Compound; Space group; System; Theory; Lattice constant a [angstrom]; c-axis lattice parameter [angstrom]; Average distance from the dopant site to its 12 nearest neighbors [angstrom]; Change in cell volume per atom [%]
WMoCuAl5; P4/mmm; substitutional chromium on the tungsten site, 1 in 4; GGA-PBEsol; 3.747; 8.155; 2.754; -0.724